Compound, Space group, System, Theory, Remark, Result, measured
anatase (O2Ti), -, "(110) slab, 5.3 Å film", DFT-HSE06, -, ionisation energy 8.24 eV, "O2Ti (anatase, I41/amd): ionisation energy = 7.3 eV (valence band maximum relative to vacuum)"
FeMnPtTi, "F-43m, #216", "(110) slab, 6.4 Å film", optPBE-vdW, doubtful, electron work function 4.70 eV, -
Al2GaN2P, "P3m1, #156", -, MACE-MPA-0 (machine-learned potential), -, single-crystal elastic constant C44 30.04 GPa; ν (Hill average) 0.337; empirically estimated Vickers hardness 7.073 GPa, -
Bi3Se4, "R-3m, #166", "nanosheet, 2 layers", DFT (LDA), -, density of states N(E) averaged over approximately EF ± 0.2 eV 0.390 states/eV per atom, -
In3Rh2, "P-3m1, #164", "(0001) slab, 5.5 Å film", TASK, -, electron work function 4.35 eV, -
AlAs3In2, "P6_3mc, #186", "(10-10) slab, 7.3 Å film", DFT-HSE06, -, specific surface energy 0.50 J/m², -
LiNbO3-type MgTiO3, R3c, "Ru substituting for Ti, 1 in 8", MGGAC, -, total spin moment per cell 2.01 μ_B, -
Zr5C3Sn2, C2/m, "N substituting for C (site 2 of 2), 1 in 9", DFT-HSE06, -, density of states N(E) averaged over approximately EF ± 0.4 eV 0.279 states/eV per atom, -
FeNi6Pd2, "C2/m, #12", "(100) slab, 10.2 Å film", DFT-PBEsol, -, density of states N(E) averaged over approximately EF ± 0.2 eV 1.253 states/eV per atom; spin polarization P close to the Fermi level -76.46 %; maximum spin magnetic moment on a single atom 2.884 μ_B, -
BaSrZnP2, Cmc21, -, DFT (LDA), -, average electron effective mass 0.31 m₀, -
H3NbSe6Ta2, "Cm, #8", -, optB88-vdW, -, formation enthalpy -0.79 eV per atom, -
TaSn2, P6422, "(0001) surface, 14.8 Å film", r²SCAN-L, doubtful: it includes the strain energy of another functional's geometry, specific surface energy 1.15 J/m², -
BiCa2Sb, "R3m, #160", "neutral Bi self-interstitial, 32-atom cell, from the pure elements", DFT-PBEsol, -, defect formation energy 0.45 eV, -
BNi2, "I4/mcm, #140", "Al-for-B substitution, 6.25% Al", DFT-r2SCAN, -, density of states N(E) averaged over approximately EF ± 0.4 eV 0.630 states/eV per atom, -
HP3-S2Si, -, "Nb-for-Si substitution, 1 in 8", RS-DDH, -, theoretical largest spacing between adjacent energy levels near the Fermi level 2.223 eV; theoretical occupied-unoccupied gap 2.223 eV; total spin moment per cell 1 μ_B; maximum spin magnetic moment on a single atom 0.620 μ_B, -
Cr2NiO6Ti, "R3, #146", "neutral O vacancy defect (site 2 of 2), 40-atom cell", DFT-r2SCAN, "doubtful: the run may have ended in a false, metastable or unconverged electronic or spin state", average outward relaxation of the first-neighbor shell around the defect 0.027 Å; displacement d_max of the most displaced host atom 0.111 Å, -
NbO4V, "C2/m, #12", "(110) slab, 11.0 Å film", DFT-r2SCAN, -, net spin moment 0.33 μB/atom, -
Co4Ge6Ti, "I-42m, #121", "(001) slab, 12.7 Å film", HISS, -, electron work function 5.09 eV, -
AlO4V, "Fd-3m, #227", -, TM, -, average electron effective mass 2.83 m₀, -
ordered SnSi1.5Ge1.5C, "I-4m2, #119", "(100) slab, 3.7 Å film", vdW-DF3-opt1, "doubtful: the cells may differ in a second way, such as a distortion that only some of them made, so their differences needn't come from the stated change", electron work function 4.59 eV, -
Zn3Al, R-3m, "(11-20) surface, 4.2 Å film", SevenNet-0 (machine-learned potential), -, specific surface energy 0.83 J/m², -
Co8IrNi3, "P3m1, #156", -, PET-OMat-S (machine-learned potential), -, single-crystal elastic constant C44 80.42 GPa; ν (Hill average) 0.255, -
Ag6CaLa2, "P6/mmm, #191", "(10-10) slab, 21.4 Å film", DFT-HSE06, doubtful: it includes the strain energy of another functional's geometry, specific surface energy 0.87 J/m², -
Co2PdTi2, "P4/mbm, #127", "(101) slab, 6.6 Å film", DFT-PBEsol, -, density of states N(E) averaged over approximately EF ± 0.2 eV 0.904 states/eV per atom, -
ordered MgSe0.5Te0.5, "R-3m, #166", "(11-20) slab, 10.0 Å film", sX-LDA, -, E_vac − E_CBM 4.50 eV, -
MnP-type PW, "Pnma, #62", "Ag-for-W substitution, 1 in 16", DFT-PBEsol, -, density of states N(E) averaged over approximately EF ± 0.4 eV 0.470 states/eV per atom, -
MgTi4S8, R-3m, "P substituting for S (3-fold site), 1 in 32", DFT-r2SCAN, -, lattice parameter along the a axis 6.853 Å; cell length c 18.46 Å; average nearest-neighbor distance at the 3-coordinate dopant site 2.402 Å; ΔV/V (per-atom volumes) 0.092 %, -
Cd4Mg2Se5Te, "P3m1, #156", "Al-for-Mg substitution (next to 3 Se and 1 Te), 1 in 8", DFT-r2SCAN, -, ΔE_sub 2.29 eV, -
AlCNZr3, "P-3m1, #164", "neutral C vacancy defect, 36-atom cell, from the pure elements", N12, doubtful: it includes the strain energy of another functional's geometry, defect formation energy 2.24 eV, -
ordered Hf0.5Ti0.5Ge2, "Amm2, #38", "(010) slab, 5.6 Å film", PET-MAD-S 1.6 (machine-learned potential), "doubtful: the cells may differ in a second way, such as a distortion that only some of them made, so their differences needn't come from the stated change", specific surface energy 1.73 J/m², -
Mg4In3, P63/m, "(0001) surface, 5.3 Å film", DFT (LDA), doubtful: it includes the strain energy of another functional's geometry, specific surface energy 0.66 J/m², -
Ga2NV3, "P4_132, #213", -, vdW-DF3-opt2, -, density of states N(E) averaged over approximately EF ± 0.4 eV 0.647 states/eV per atom, -